First-principles data

a-InGaZnO (In:Ga:Zn = 1:4:1), O atom (of those within 4 Å) whose 1s level changes most at an O vacancy (charge 0) by r²SCAN with a full core hole (remark: such values missed their lab check; a learned potential made the glass; some sites may ionize in a larger cell; some sites include a lasting rearrangement of the glass) -> O K-edge XAS onset energy averaged over the 3 sites coordinated by 1 In, 1 Ga and 1 Zn (at a cross section of 0.25 Mb, broadened by 1 eV, aligned to the experimental ZnO peak) 531.82 eV, mean O K-edge centroid energy for 32 sites (528–548 eV window, 1 eV broadening, calibrated against the experimental ZnO peak) 538.70 eV, lowest O K-edge XAS centroid among 32 sites (528–548 eV window, 1 eV broadening, aligned to the experimental peak of ZnO) 538.32 eV, highest O K-edge XAS centroid among 32 sites (528–548 eV window, 1 eV broadening, aligned to the experimental peak of ZnO) 539.63 eV, 1σ of the O K-edge XANES centroid (N = 32 sites) 0.28 eV, centre of gravity of the oxygen K-edge absorption spectrum over 528–548 eV, with 1 eV broadening and calibration to the measured peak of ZnO, averaged across the 8 sites with 3 Ga as bonded neighbours 538.80 eV
the aqueous half-reaction [Ru(C2H6O7P2)(H2O)4]⁺ + e⁻ ⇌ [Ru(C2H6O7P2)(H2O)4], ligand, in any protonation state: 1-hydroxyethane-1,1-diphosphonate by r²SCAN-D4/SMD//B3LYP-D4 with 12 explicit outer waters (remark: the method's mean absolute error on like measurements is 0.30 V) -> standard reduction potential E° versus the standard hydrogen electrode -0.38 V